Crystal	Case	Method	Remark	Result
methylated amorphous SiO2 (a model of SiOCH), with 2.8 Si-CH3 and 1.4 OH per nm²	reaction O-H* + CoCp(CO)2 → O-Co(CO)2* + CpH (CoCp(CO)2 = dicarbonyl(cyclopentadienyl)cobalt), 1.45 nm² cell	ωB97M-V//r2SCAN+rVV10	r2SCAN+rVV10 missed its lab check on barriers; one patch of a glass that a learned potential made; the slab may have a lower form	activation barrier (from the adsorbed state) 2.00 eV; transition-state energy (relative to the separated reactants) 1.19 eV
H-terminated Si(111) (one H per surface Si atom)	etch step (*Si)SiH(OH)2 + HF(g) → *SiH + SiHF(OH)2(g) (HF breaking the last Si-Si back bond), simulation cell of 1.15 nm²	rev-vdW-DF2//r2SCAN+rVV10	r2SCAN+rVV10 missed its lab check on barriers	activation barrier (from the adsorbed state) 1.45 eV; transition-state energy (relative to the separated reactants) 1.00 eV; reverse barrier (from the adsorbed products) 2.44 eV